threefold vacancy beside Nb and La in HfO2 at Δμ(O) = −3 eV / HSE06 / depth of the first electron 2.67 eV / relaxation energy of the first electron 1.01 eV / correlation energy U 0.567 eV / binding energy 1.14 eV